First-principles data

We ran MPB, on r²SCAN with the gap of HSE06 on PbBi2MgTi2O9 in P3c1, No. 158 and found that its smallest distance between the centers of two waveguides for 450 nm light is 506 nm.
We ran MPB, on r²SCAN with the gap of HSE06 on scheelite-type PbMoO4 and found that its smallest distance between the centers of two waveguides for 450 nm light is 546 nm.
When the bismuth niobium oxide BiNbO4 in P-1, No. 2 is calculated with MPB, on r²SCAN with the gap of HSE06, the smallest distance between the centers of two waveguides for 450 nm light is 531 nm.
When Li3Ba2NbN4 in C2/c (gap: HSE06, wavelength: 450, height: 90) is calculated with MPB, on r²SCAN with the gap of HSE06, the smallest distance between the centers of two waveguides for 450 nm light is 503 nm.
When the magnesium iodide MgI2 in P4_2/mnm, No. 136 is calculated with MPB, on r²SCAN with the gap of HSE06, the smallest distance between the centers of two waveguides for 450 nm light is 679 nm.
We ran MPB, on r²SCAN with the gap of HSE06 on the aluminum titanium niobium oxide AlTiNbO6 in P4_2nm, No. 102 and found that its smallest distance between the centers of two waveguides for 450 nm light is 556 nm.
When the scandium bromide ScBr3 in R-3c, No. 167 is calculated with MPB, on r²SCAN with the gap of HSE06, the smallest distance between the centers of two waveguides for 450 nm light is 634 nm.